Simulation summary

HSE06-D3(BJ)//r²SCAN+rVV10 with a ωB97M-V cluster correction run on Si(111), with one H on each top Si atom, etch step (*Si)SiH2Cl + HCl(g) → *SiH + SiH2Cl2(g) (HCl breaking the last Si-Si back bond), 1.15 nm² cell (remark: not checked against measurements) finished: adsorption energy before reaction (negative if bound) = -0.21 eV, reaction energy (from the separated reactants to the separated products) = -0.59 eV, reaction energy (from the separated reactants to the adsorbed products, before desorption) = -0.88 eV, desorption energy of the gaseous product = 0.29 eV
rev-vdW-DF2//r²SCAN+rVV10 run on α-quartz SiO2(0001) with 9.7 geminal silanols per nm², reaction O-H* + SiMe3(NMe2) → O-SiMe3* + HNMe2 (first ligand exchange), 1.44 nm² cell (remark: not checked against measurements) finished: adsorption energy before reaction (negative if bound) = -0.74 eV, reaction energy (from the separated reactants to the separated products) = -0.76 eV, reaction energy (from the separated reactants to the adsorbed products, before desorption) = -1.06 eV, desorption energy of the gaseous product = 0.30 eV